When tetragonal Sn2ClF5 (space group No. 107) is calculated with HSE06, the V/N is 22.6 Å³/atom.

When Ag3Cu (space group P63/mmc) is calculated with PET-MAD-S 1.6 (machine-learned potential), the V/N is 15.9 Å³/atom.

When cubic CmNi2 (space group No. 227) is calculated with PBEsol, the V/N is 14.6 Å³/atom.

When KInCl4 (space group I41/a) is calculated with r²SCAN, the V/N is 30.2 Å³/atom.